First-principles data

[DFT (LDA)] monoclinic In3GaAl4Sb7As (Pm) (remark: doubtful: it includes the strain energy of another functional's geometry): formation energy referenced to the Pm phases of In3GaAl4Sb8 and In3GaAl4As8 = 5.501 meV per atom
[DFT (LDA)] In3GaAl4SbAs7 (Pm) (remark: doubtful: it includes the strain energy of another functional's geometry): formation energy referenced to the Pm phases of In3GaAl4Sb8 and In3GaAl4As8 = 19.45 meV per atom